{"compound": "gaseous Mo(iPrCp)⁺", "system": "triplet, rearranged, cation of: (isopropylcyclopentadienyl)molybdenum", "method": "ωB97X-D3(BJ)", "zero-point vibrational energy [eV]": 4.600}
{"compound": "Si(100)-(2×1), with one NH2 and one H on each dimer, and every NH2 on the same side of the row", "system": "recoil ejection of NH2 from the surface, individual trajectory after a 4.814 eV surface-normal kick toward the vacuum on NH2 as a whole, linked to the slab by 1 N–Si bond, its N located 0.61 Å below the uppermost atom, 1.18 nm² cell at 0 K", "method": "r²SCAN molecular dynamics", "force on the NH2 group directed back towards the surface at 7.41 fs [eV/Å]": 3.51, "force on the NH2 group directed back towards the surface at 16.19 fs [eV/Å]": 2.65, "force on the NH2 group directed back towards the surface at 28.19 fs [eV/Å]": 1.12, "force on the NH2 group directed back towards the surface at 46.19 fs [eV/Å]": 0.55}
{"compound": "layered hexagonal (held flat) AlN with Sc on 50% of the cation sites", "system": "stress-free, one quasi-random Al24Sc24N48 cell", "method": "DFT-LDA", "lattice constant a [Å]": 3.472, "lattice parameter c [Å]": 4.285}
{"compound": "AlMe2Cl adsorbed on bare β-Si3N4(0001)", "system": "undissociated, 0.67 molecules/nm²", "method": "ωB97M-V//r²SCAN+rVV10", "remark": "not checked against measurements; the surface is metastable, as it has a lower form; at best metastable, as a reacted form is lower in r2SCAN+rVV10", "binding energy relative to ½ (Me2AlCl)2 in the gas phase (negative = more stable than the free molecule) [eV]": -3.54}
{"compound": "MoO2Br* on O-precovered Mo(110), 10.7 O nm⁻²", "system": "simulation cell of 1.12 nm² in the surface plane", "method": "rev-vdW-DF2", "remark": "this method missed its lab check on clean surfaces; the layer rearranges into a higher form than its reference, and a lower one may exist; an adsorbed state may be short-lived; the layer has a lower arrangement that the search missed", "change in adsorbate binding energy from the clean surface (positive = weakened, negative = strengthened) [eV]": 1.66}
{"compound": "H-passivated 4H-SiC(0001)", "system": "reaction SiH2Cl2(g) + H* → SiH2Cl* + HCl(g) (exchange with a surface group; the two bonds swap partners) at a surface Si atom, 0.98 nm² slab cell", "method": "transition-state theory on r²SCAN+rVV10", "remark": "not checked against measurements", "log10 of the reaction rate per free site in s⁻¹ from the gas at 1 Torr and 1100 °C": -8.2, "log10 of the reaction rate per free site in s⁻¹ from the gas at 1 Torr and 1350 °C": -6.5, "log10 of the reaction rate per free site in s⁻¹ from the gas at 1 Torr and 1600 °C": -5.2}
{"compound": "amorphous form of InGaZnO4", "system": "O atom (bonded to 2 In and 1 Zn; 3.61 Å from the defect) at an O vacancy holding one H (charge -1; as H on metal; the missing O was bonded to 3 In and 1 Ga; nearest metals In at 2.1 Å, In at 2.3 Å, Ga at 2.4 Å, In at 2.6 Å and Ga at 3.7 Å)", "method": "r2SCAN meta-GGA", "remark": "such values missed their lab check; a learned potential made the glass; metals trap two of the electrons, and in HSE06 such forms are almost never as stable as charge +1", "C_Q(¹⁷O) [MHz]": 3.88, "EFG asymmetry parameter η": 0.70}
{"compound": "lone Nb adatom on a suspended h-BN sheet, one layer thick, with a tetravacancy of one N and its three neighbours, its 6 edge atoms each saturated with one H", "method": "HSE06+rVV10 on r²SCAN+rVV10 geometries", "remark": "the same calculation in r2SCAN+rVV10 missed its lab check", "energy at the penetration transition state, referenced to the free atom [eV]": 0.01, "ΔETS for passing through the sheet (ref. adatom on pristine sheet) [eV]": 0.93}
{"compound": "SiOCH, modeled as methylated amorphous SiO2 with 2.8 Si-CH3 and 1.4 OH per nm²", "system": "reaction C4H10O3P* + H2O → BuPO3H2 + OH* at a full inhibitor layer of butylphosphonic acid (bound by BuPO3H2 + OH* → PC4H10O3* + H2O; 0.7 per nm²), at a gas pressure of 10 Pa, in a 1.45 nm² simulation cell", "method": "transition-state theory on HSE06-D3(BJ)//r²SCAN+rVV10", "remark": "r2SCAN+rVV10 missed its lab check on layers' densities and losses; one patch of a glass that a learned potential made; the products lie above the transition state; the saddle covers only an earlier part of the step; the slab may have a lower form", "Arrhenius activation energy Ea with the adsorbed state as initial state, T = 250 °C [eV]": 0.67, "log k (base 10, k in s⁻¹) for the surface reaction from the adsorbed state at 250 °C": 5.5, "log10 of the reactive uptake coefficient at 250 °C": -6.4}
{"compound": "anion dissociation (SiOCl(OH)⁻ → SiCl(OH)⁻ + O, gas phase)", "method": "ωB97M-V//ωB97X-D3(BJ)", "remark": "not checked against measurements", "ΔE_diss(0 K) [eV]": 6.25}
{"compound": "MoO2Cl2* + SiH3* → MoO2Cl* + SiH3Cl* on tetragonal MoSi2(112) (Si termination)", "method": "optB88-vdW//rev-vdW-DF2", "remark": "the same calculation in rev-vdW-DF2 missed its lab check; only an estimate, as no saddle converged", "activation barrier with respect to the separately adsorbed reactants [eV]": 3.19}
{"compound": "CH2CCH2/Ru(0001)", "method": "rev-vdW-DF2", "nearest surface Ru distance from adsorbate C [Å]": 2.04, "longest C–H bond in the adsorbed species [Å]": 1.13, "length of the longest C-C bond within the adsorbed species [Å]": 1.45}